Calculations on an O atom (bonded to 1 In, 1 Ga and 2 Zn; 2.31 Å from the defect) at an O vacancy (charge +2; the missing O was bonded to 2 In, 1 Ga and 1 Zn; nearest metals In at 2.0 Å, Zn at 2.2 Å, Ga at 2.3 Å, In at 2.7 Å and Zn at 3.3 Å) in amorphous In-Ga-Zn oxide (In:Ga:Zn = 1:3:6) with DFT-r2SCAN (remark: not checked against measurements; a learned potential made the glass; includes a lasting rearrangement of the glass; without the cell's charged background, about 0.2 eV higher per unit of positive charge; with the core hole its sign may differ) yield an O 1s binding energy shift without final-state effects, relative to the O average in the defect-free film of 0.05 eV and an O 1s binding energy shift without final-state effects, relative to the same atom in the absence of the defect of 0.61 eV.

With DFT-r2SCAN, we obtain for F on O's site in amorphous Ga-Zn oxide (Ga:Zn = 1:1) (at an O site originally bonded to Ga at 1.92 Å, Ga at 1.96 Å, Zn at 2.00 Å, Zn at 2.21 Å) (remark: a learned potential made the glass; not checked against measurements; one site in one model; the ion has left its site, so it's more like an interstitial near a neutral vacancy) a (+/−) CTL below the CBM of -0.69 eV.

With rev-vdW-DF2, we obtain for CHOH/IrSi(011), Si-terminated, axes b < a < c a d_min(C–Ir), adsorbate C to surface Ir of 2.07 Å, a carbon–hydrogen bond length in the adsorbate of 1.10 Å, a carbon–oxygen bond length in the adsorbate of 1.36 Å and an oxygen–hydrogen bond length in the adsorbate of 0.98 Å.

With DFT-r2SCAN, we obtain for diffusion of the N vacancy along the (11-22) twin boundary in WC-type TaN (remark: not checked against measurements) a barrier height for diffusive migration along [1-100] of 2.57 eV, a barrier height for diffusive migration along [11-2-3] of 2.47 eV, a lowest-direction migration energy relative to bulk of -1.84 eV and a migration barrier in the easiest direction minus the bulk's, plus the segregation energy of -3.45 eV.

With r2SCAN+rVV10, we obtain for a substrate-free HfO₂ film 8 cation layers thick, cut parallel to the (112) plane of the tetragonal P42/nmc crystal (3.6 × 3.6 × 5.2 Å cell setting, surface peroxide formed by adding 1 O per face per 36 Å² cell) (remark: not checked against measurements) an eff. coordination no., cation layer 7 from the higher-vacuum-level side of 6.7 and an eff. coordination no., cation layer 8 from the higher-vacuum-level side of 5.8.

With HSE06 on r2SCAN+rVV10 geometries, we obtain for the 180° DW on (010) in o-ZrO₂ (Pca21) (with the tetragonal pattern reversed and the polar layers in register, which is locally Pbca, strained across the polar axis by 0% along a and +3% along b) (remark: not checked against measurements) a computed energy band gap (of a single domain, on the supercell's k-mesh) of 5.44 eV, a computed energy band gap (with the walls, on the supercell's k-mesh) of 5.31 eV, an upward shift of the valence band top from its single-domain position of -0.01 eV and a CBO relative to a single domain of -0.13 eV.

Calculations on the cell's unreacted O-H bonds (4, held in place) around the step O-H* + SiMe3(NMe2) → O-SiMe3* + HNMe2 on hydroxylated wurtzite ZnO(0001), with 5.6 bridging OH per nm² (1.1 nm² cell) with PBEsol Born charges (remark: not checked against measurements; the slab has an unscreened polarization field; rough, from few k-points) yield a sum of the infrared intensities of their stretching vibrations before the step, for light polarized along the surface normal of 8 km/mol.

Calculations on the Ruddlesden-Popper phase Ba₄Zr₃O₁₀ (stress-free, space group Cmce, the ideal Ruddlesden-Popper cell's axes a ≤ b, single domain at 0 K and fixed strain) with DFT (LDA) (remark: not checked against measurements; its symmetry isn't settled; one mode may be slightly unstable) yield a dielectric constant along b between fields of ±1 MV/cm of 47.8, a field-induced polarization along b at 1 MV/cm of 4.15 μC cm⁻² and a charged energy density for a b-axis field of 1 MV/cm of 2.06 J/cm³.

Calculations on gaseous GaHI⁻ (singlet, anion of: hydridoiodogallium) with ωB97X-D3(BJ) yield a zero-point energy EZP of 0.132 eV.

With HSE06 on r2SCAN+rVV10 geometries, we obtain for defective WZ Zn₀.₆₇Mg₀.₃₃O with an uncompensated vacancy fraction of 6.25% on the O sublattice (stress-free, one Zn₃₂Mg₁₆O₄₅ SQS, most favourable unconstrained ferroelectric reversal path identified in a cell of 48 f.u.) a computed energy band gap (at the transition state) of 3.40 eV.

With DFT-HSE06, we obtain for Yᵢ in diamond cubic silicon (charge +1, spin 1, about C3v symmetry, nucleus: Si with 4 Si at 2.31 to 2.55 Å and 1 Y at 2.57 Å, 2.57 Å from the atom with the most spin, mean of 3 alike) (remark: the ground state is unsure; the isotropic part lacks core polarization) a smallest-magnitude principal value of the ²⁹Si hyperfine tensor of -35.8 MHz, an intermediate-magnitude principal value of the ²⁹Si hyperfine tensor of -36.2 MHz and a ²⁹Si HF tensor principal value Aii (largest in magnitude) of -41.2 MHz.

With HSE06 (partly with r2SCAN force constants) + T-matrix and Boltzmann transport, we obtain for C_As in zincblende indium arsenide [No. 216] ([defect] = 1×10²⁰ cm⁻³, q = -1, ignoring scattering from mobile carriers) (remark: the same calculation in r2SCAN missed its lab check on dopants that give free carriers; the defect's scattering is probably a little low) a lattice thermal conductivity at 300 K with a boundary scattering length of 20 nm of 2.93 W/mK, a lattice thermal conductivity at 300 K with a boundary scattering length of 100 nm of 6.29 W/mK and a lattice thermal conductivity at 300 K with a boundary scattering length of 1000 nm of 13.1 W/mK.

Calculations on Nᵢ in IGZO (InGaZnO₄) [No. 10] (Ga and Zn ordered in rows, charge +2, C1 symmetry, local vibrational mode: the 2nd highest of 3 found about its light atoms, an asymmetric O-N-O stretch) with DFT-r2SCAN (remark: its lab check passed, but had no case like this; further local modes may be missing) yield a harmonic frequency of 975 cm^-1 and a localised-mode wavenumber in the harmonic approximation for ¹⁵N rather than ¹⁴N on the defect's N site of 954 cm^-1.

Calculations on an asymmetric 35° grain boundary in hexagonal close-packed ruthenium with boundary planes (7 -9 2 13)/(-5 -1 6 17) with LAK + Landauer transport (remark: the same calculation in r2SCAN missed its lab check) yield a resistance-area product of 0.716 fΩ m², a mean electron reflection probability for incidence from the (7 -9 2 13) grain of 55.1 %, a mean electron reflection probability for incidence from the (-5 -1 6 17) grain of 56.1 % and a ballistic Landauer conductance per unit area of 0.7768 ×10¹⁵ S/m².

With DFT-r2SCAN, we obtain for F-43m InP with [Ge_P] = 1.2×10²¹ cm⁻³ (6.25% of P sites) (periodic neutral dopants, pristine r2SCAN+rVV10 cell) (remark: not checked against measurements) a change in the hole Fermi energy due to spin-orbit coupling (measured down from the valence band edge, rigid-band undoped host, same hole count) of 0.029 eV.

With binary-encounter-Bethe (BEB) theory on Hartree-Fock orbitals with an ωB97M-V threshold, we obtain for gaseous Al(OH2) (name: aquaaluminium) (remark: not checked against measurements; a structure keeps a stray imaginary mode) a total electron ionization cross section at 8 eV of 2.48 Å², a total electron ionization cross section at 10 eV of 3.81 Å², a total electron ionization cross section at 12 eV of 5.01 Å², a total electron ionization cross section at 15 eV of 6.23 Å², a total electron ionization cross section at 20 eV of 7.40 Å² and a total electron ionization cross section at 30 eV of 8.41 Å².